Compound; Symmetry; Method; Remark; Magnetization M [μB per atom]
Ag3BiTe4; P2/m; r2SCAN+rVV10; -; 0.00
tetragonal Ta₄Nb₄Ru; I4/mmm; r2SCAN+rVV10; -; 0.00
orthorhombic TiSe₅; Cmcm; r2SCAN+D4; -; 0.00
tetragonal Gd₂RuGa₄Sn₂; I4/mmm; r2SCAN; -; 0.00
Mg8Cd15SnS24; P1; r2SCANh; -; 0.00
monoclinic Zn₁₂ZrTi₂₃O₆₀; Cm; r2SCAN; -; 0.00
cubic Ti₄FeNi; F4̄3m; r2SCAN; -; 0.03
AgBi2As; P4mm; r2SCAN; -; 0.00
triclinic Ba₈Rh₇SbF₄₀; P1̄; r2SCAN; -; 0.00
orthorhombic Ag₇PbCr₈Hf₈S₃₂; Fmm2; r2SCAN; the magnetic order is undecided; 0.44
C15 HfNi₂; -; PBEsol; -; 0.00
monoclinic RbBeBr₃; C2/m; r2SCAN+rVV10; -; 0.00
monoclinic TlC₄N₄H₂; C2/c; r2SCAN; -; 0.00
tetragonal CaMg₃₀TiO₃₂; P4/mmm; r2SCAN+U; the magnetic order is undecided; 0.03
orthorhombic Y₂HfO₅; Pnma; HSE06; -; 0.00
orthorhombic In₁₂V₃ReO₂₈; Imm2; r2SCAN; -; 0.00